Simulation summary

δ-Ni2Si(100), spin-paired calculation by DFT-r2SCAN -> vacuum work function 4.83 eV; vs lab value: Ni2Si (Pnma): work function 4.94 eV
SrIrGa3(221) (Cmcm, No. 63) by DFT-r2SCAN -> vacuum work function 2.94 eV
FeNi7(110) (Fm-3m, No. 225) by DFT-r2SCAN -> vacuum work function 4.51 eV
GdCo3Ga2 (P6/mmm), (20-21) surface by DFT-r2SCAN -> vacuum work function 4.20 eV